Calculated properties

compound, case, method, remark, result
OH-terminated amorphous HfO2 (6.7 OH nm⁻²), "reaction O-H* + Ru(EtCp)2 → O-Ru(EtCp)* + EtCpH (Ru(EtCp)2 = bis(ethylcyclopentadienyl)ruthenium) at a full inhibitor layer of butanethiol (bound by BuSH + OH* → C4H9S* + H2O; 3.3 per nm²), 1.19 nm² cell, gas at 10 Pa", transition-state theory on optB88-vdW//r²SCAN+rVV10, not checked against measurements; one patch of a glass that a learned potential made; the separated products may be too high; with estimated vibrations, log10 of the first-order rate constant for desorption of the gaseous product in s⁻¹ at 250 °C 12.9
amorphous In-Ga-Zn-O (In:Ga:Zn = 1:3:6), "Ga atom (bonded to 4 O at 1.81 to 1.91 Å), defect-free, quenched sample 1", r2SCAN meta-GGA, such values missed their lab check; a learned potential made the glass, ⁷¹Ga NMR quadrupolar coupling parameter C_Q -15.9 MHz; asymmetry η_Q of the quadrupole coupling tensor 0.68
diamond cubic silicon, "substitutional S adjacent to a Si vacancy, net spin 0 μB at charge 0 and 1 μB at charge -1", r2SCAN meta-GGA, "the spin is unsure; other motions may carry the capture; the carrier changes its orbital on the way; one charge would lose its carrier to a band; such barriers missed their lab check, and real ones can be far lower", Marcus barrier for hole capture in charge state -1 0.69 eV
"Al-substituted Si3Ge (P-4m2, 12.5% of the Ge sublattice, dopant concentration 1.5×10²¹ cm⁻³)", "ordered alloy, periodic array of neutral dopants, at the undoped r2SCAN lattice, no spin-orbit coupling", TASK on r²SCAN geometries, not checked against measurements, "distance of E_F below the VB edge (undoped host, equal number of holes, jellium countercharge) 0.478 eV"
"Y,V-codoped polar orthorhombic ZrO2 (Pca2₁) with 9.38% Y and 9.38% V on the cation sites", "stress-free, one quasi-random Zr26Y3V3O64 cell, single domain, axis 1 the long one and 3 along the polarization as counted from fluorite", r²SCAN+rVV10, "not checked against measurements; the polar phase is strongly distorted; uncertain, as one strain is very soft", piezo coefficient d31 -99.4 pm/V; piezo coefficient d32 -94.6 pm/V; piezo coefficient d15 -673.4 pm/V; piezo coefficient d24 -77.4 pm/V
gas-phase reaction GeH3(NHtBu) → GeH3 + NHtBu, -, ωB97M(2)//PBE0-D3(BJ), not checked against measurements, bond-breaking enthalpy at 298 K 330.9 kJ/mol
cubic zinc-blende Ga0.75Sc0.25N with 4.17% of the cations substituted by B, "stress-free, one quasi-random Ga34Sc12B2N48 cell", r²SCAN+rVV10, -, mean atomic charge of Ga from Bader analysis 1.62 e; mean atomic charge of Sc from Bader analysis 1.88 e; mean atomic charge of B from Bader analysis 2.19 e; mean atomic charge of N from Bader analysis -1.71 e
non-crystalline TiO2, "reaction Ti-O + H2O → Ti-OH + H-O of one molecule with one Ti-O bond, at one 1.77 Å bond picked as typical, with the attacked Ti bonded to 6 O, and the leaving O to 2 Ti at an angle of 155° to the bond", PBE0-D3(BJ) on r²SCAN+rVV10 geometries, the same calculation in r2SCAN+rVV10 missed its lab check on reaction energies; a learned potential made the glass; other bonds change too; the search is unsure in glasses with a metal; the attacked bond doesn't fully break, "net reaction energy E_rxn (reference: molecule in vacuum and empty glass matrix, negative values favorable) 0.48 eV"